Q: What does DFT-r2SCAN give for the orthorhombic Ba2PdPtIn4(001) surface [No. 38] (terminated by a half layer of Ba over 2 In and Pd)?
A: The E_vac − E_F is 2.73 eV.

Task: estimate the DFT-r2SCAN result for the tetragonal Sc6Ga2CO(101) surface [No. 123] (terminated by a half layer of Sc2O over ScGa).
Answer: E_vac − E_F 3.21 eV

Q: What does DFT-r2SCAN give for the tetragonal YbFe2Ge2(101) surface [No. 139] (terminated by Yb over Fe)?
A: The E_vac − E_F is 2.59 eV.

Task: estimate the DFT-r2SCAN result for the tetragonal BaNb5O8(001) surface [No. 83] (terminated by Nb4O4 over BaNbO4).
Answer: E_vac − E_F 3.05 eV

Task: estimate the DFT-r2SCAN result for the antiperovskite Co3CuN(100) surface (terminated by CoCu over Co2N).
Answer: E_vac − E_F 4.91 eV

Task: estimate the DFT-r2SCAN result for the L12 ScPd3(110) surface [No. 221] (terminated by 2 Pd over ScPd).
Answer: E_vac − E_F 4.44 eV

Task: estimate the DFT-r2SCAN result for the hexagonal MnTa4S8(10-11) surface [No. 194] (terminated by a half layer of S over Mn, 2 S, 2 S and 4 Ta).
Answer: E_vac − E_F 5.28 eV

Q: What does DFT-r2SCAN give for the cubic MnCoSb(111) surface [No. 225] (terminated by Co over 4 Sb)?
A: The E_vac − E_F is 4.36 eV.